First-principles data

dissociation of adsorbed HCOOH into adsorbed CHOH and O on Rh(111) with 1.3 preadsorbed Cp ligands per nm², A = 1.57 nm² by RPBE//rev-vdW-DF2 → activation barrier relative to the adsorbed reactant 1.24 eV, reverse barrier referenced to the products adsorbed separately 0.77 eV